DFT results

1. Mg2Si5N8 in Cc, (111) surface: DFT-r2SCAN (remark: may be polar) surface formation energy 2.30 J m⁻²
2. TiO2 in Pmmn: TASK calculated direct–fundamental bandgap difference (TASK) 0.00 eV
3. Cr3(P2O7)2 in P-1: r2SCAN+U shear elastic modulus 63 GPa, E 154 GPa
4. K2BiNbO6 in Fm-3m, (3 1 1) surface plane: DFT-r2SCAN surface formation energy 0.79 J m⁻²
5. Tl2PdAs4Se6S2 in C2/m, (1 3 0) surface plane: r2SCAN+rVV10 surface formation energy 0.32 J m⁻²
6. Ba9Cd4Sb8Te in Pmc21: r2SCAN+rVV10 B_0 33 GPa
7. SbSe in P-3m1: r2SCAN+D4 ΔE_f -0.22 eV per atom
8. BaNbO3 in P63/mmc: DFT-r2SCAN magnetic moment per atom 0.00 μB/atom
9. CdGe2Te2Br2 in P-3m1: DFT-r2SCAN volumetric mass density 5.24 g cm⁻³, energy above the lowest-energy combination of other phases 1 meV atom⁻¹, cohesive energy 2.78 eV per atom
10. In6AsP5 in P31m: r2SCAN+rVV10 B_0 69 GPa
11. SrThRu8P24 in Pm-3: DFT-r2SCAN volumetric mass density 5.90 g cm⁻³, energy above the lowest-energy combination of other phases 3 meV atom⁻¹, cohesive energy 4.84 eV per atom
12. GaGe2SbTe6 in R3: r2SCAN+rVV10 ΔE_f -0.14 eV per atom